Task: estimate the GGA-PBEsol result for AlKTe2 (C2/c, #15).
Answer: formation energy -0.73 eV per atom

Task: estimate the MACE-MPA-0 (machine-learned potential) result for ZnKP(11-20) (P63/mmc, #194) (4.0 Å thick film).
Answer: surface energy 0.44 J/m²

Task: estimate the HSE12 result for a sheet of SrCdAsI (R-3m) (1 layer).
Answer: mean electron effective mass 0.11 electron masses

Task: estimate the LDA (VWN) result for a 2D sheet of Hf3S4Se2 (P31m, #157) (1-layer slab).
Answer: theoretical smallest direct gap 1.570 eV

Q: What does HSE give for a neutral Cu vacancy (site 1 of 6) in Ag2Cu3In (P3m1) (48-atom cell)?
A: The density of states within about 0.4 eV of the Fermi level is 0.267 states/eV per atom.

Q: What does HSE give for K2SBr3Cl3 (Fmm2, #42)?
A: The mean electron effective mass is 0.46 electron masses.

Task: estimate the GGA-PBEsol result for ordered Hg0.6Zn0.4Te(11-20) (R3m, #160) (6.7 Å thick film).
Answer: theoretical smallest direct gap 1.068 eV

Task: estimate the r2SCAN+D3(BJ) result for Al_Si (site 4 of 4) in Ti3Si4C7 (R3m, #160) (25% Al substitution) (remark: doubtful).
Answer: net spin moment of the cell 0.094 μB and largest spin moment on one atom 0.055 μB

Task: estimate the HSE result for CdAuRbS2(001) (Pcca, #54) (3.5 Å thick film).
Answer: theoretical band gap 2.62 eV
In the lab, bulk CdAuRbS2 (orthorhombic) shows a band gap of 2.81 eV.

Q: What does r²SCAN give for the (100) surface of RbLi2F3 (I4/mmm) (5.8 Å film)?
A: The surface energy is 0.48 J/m².

Q: What does GGA-PBEsol give for the (100) surface of Ga2BN3 (Imm2) (5.9 Å film)?
A: The surface energy is 1.57 J/m².

Q: What does HSE give for Pb substituting for Sb in Au2In2SnSb (P-4m2) (1 in 4)?
A: The substitution energy is -0.11 eV.

Task: estimate the r²SCAN result for MoGe2O6(001) (C2/c, #15) (5.3 Å thick film).
Answer: largest spin moment on one atom 0.000 μB

Q: What does r2SCAN+rVV10 give for Zn_Hg in InHgCl (I4/mmm, #139) (25% Zn substitution) (remark: doubtful: the k-mesh, or the interpolation on it, may be too coarse)?
A: The density of states within about 0.4 eV of the Fermi level is 0.094 states/eV per atom.

Task: estimate the MACE-MPA-0 (machine-learned potential) result for MgOsO4 (P2/c).
Answer: elastic Debye temperature 413.0 K

Task: estimate the r2SCAN+rVV10 result for Se_Te (next to 3 Sc) in Sc2GeSb2Te7 (P-3m1, #164) (on 1 of 21 sublattice sites).
Answer: substitution energy -0.75 eV